Computed values

## P63cm YInO3(10-10) on Pn-3m Cu2O(110)
r²SCAN+rVV10 with HSE06 band edges results
valence-band offset (YInO₃ minus Cu₂O): -1.59 eV
conduction-band offset (YInO₃ minus Cu₂O): 0.03 eV

## cubic La₂Hf₂O₇ (110) covered by cubic NbRuSb (110)
r²SCAN+rVV10 with HSE06 band edges results
valence-band offset (NbRuSb minus La₂Hf₂O₇): 3.33 eV
conduction-band offset (NbRuSb minus La₂Hf₂O₇): -1.58 eV